DFT results

Task: estimate the BEEF-vdW on rev-vdW-DF2 geometries result for an ordered monolayer of the thiol C10H5F17S (R-SH → RS* + H*, R = 1H,1H,2H,2H-perfluorodecyl, H* on a surface anion) on bare tetragonal SrTiO3(001), SrO-ended (1.65 molecules per nm², 1 per cell) (remark: not checked against measurements).
Answer: ΔE_rxn per molecule (vs uncoated surface + gas, negative if favourable) -2.24 eV